Calculated properties

With r²SCAN+rVV10, we obtain for MgNa<sub>6</sub>O<sub>4</sub> (P6<sub>3</sub>mc) a magnetic moment per atom of 0.0 μB/atom. With r²SCAN, we obtain for Pr<sub>2</sub>O<sub>2</sub>S (P-3m1) a V/N of 19 Å³/atom. With r²SCAN+rVV10, we obtain for L12 Rh<sub>3</sub>Sc(221) surface an E<sub>surf</sub> of 2.5 J/m^2. With r²SCAN, we obtain for Ag<sub>2</sub>Mg<sub>3</sub> (R-3m) a formation enthalpy of -0.2 eV/atom.